{"compound": "As2CaCu2F2Pb", "space_group": "Imma, No. 74", "method": "PBEsol+U", "remark": "doubtful: it includes the strain energy of another functional's geometry", "ΔH_mix relative to CaCuAsF (P4/nmm) and PbCuAsF (P4/nmm) [meV atom⁻¹]": -1.766}